Calculated properties

| Crystal | System | Functional | Remark | ε(+3/+2) − E_VBM, a-InGaZnO4 [eV] |
|---|---|---|---|---|
| C_O defect near the interface between amorphous SiO2 and the amorphous InGaZnO4 beneath it | 1.2 Å into the amorphous SiO2 from interface 1 | TASK | one site in one model; a metastable level in HSE06; a nearby site is lower; a lower state of another sort isn't counted; includes a wider rearrangement of the stack; the same calculation in HSE06 missed its lab check | 0.11 |